Q: What does DFT-r2SCAN give for an extra Ca atom in amorphous SiO2 of ordinary density, built by bond switching (charge +2, mean over cells) (remark: the glass is a bond-switching model)?
A: The Bader charge of Ca (at the start of migration) is 1.71 e, the net spin moment (at the start of migration) is 0 μB, the distance from Ca to its nearest atom (at the start of migration) is 2.37 Å and the strain energy of the glass (at the start of migration) is 1.41 eV.

Q: What does DFT-r2SCAN give for interstitial Ca in a-C:H (36 at.% H) (q = +1, ensemble mean over amorphous models, lowest-energy site in each) (remark: the glass is a bond-switching model; charge or spin leaves the guest in some cells)?
A: The Bader charge of Ca is 1.46 e and the net spin moment is 1 μB.

Task: estimate the DFT-r2SCAN result for an extra Ca atom in amorphous sp²-bonded BN (charge 0, mean over cells) (remark: the glass is a bond-switching model; the guest binds to a flaw of the glass in some cells).
Answer: Bader charge of Ca (at the start of migration) 1.57 e, net spin moment (at the start of migration) 0 μB, distance from Ca to its nearest atom (at the start of migration) 2.34 Å and strain energy of the glass (at the start of migration) 1.71 eV

Q: What does DFT-r2SCAN give for Ca on B's site at the intrinsic stacking fault on (111) in BN (F-43m) (charge -1)?
A: The Bader charge of Ca (on the site nearest the fault plane) is 1.32 e, the distance from Ca to its nearest atom (on the site nearest the fault plane) is 1.982 Å, the Bader charge of Ca (far from the fault) is 1.30 e and the distance from Ca to its nearest atom (far from the fault) is 1.953 Å.